Calculated properties

With HSE06 hybrid DFT, we obtain for tetragonal (P42/nmc) Hf0.5Zr0.5O2 with Na on 6.25% of the cation sites and compensating vacancies on 4.69% of the O sites (stress-free, one quasi-random Hf15Zr15Na2O61 cell) (remark: not checked against measurements; the tetragonal cell is distorted, and is tetragonal only on average) a computed energy gap (counting any defect levels) of 5.6 eV.

With HSE06 on r2SCAN+rVV10 geometries, we obtain for polar Pca2₁ orthorhombic Hf0.5Zr0.5O2 (film orientation (101), biaxial strain -3%, one Hf16Zr16O64 SQS, switching path: uniform, via tetragonal) a computed energy gap (at the transition state) of 6.0 eV.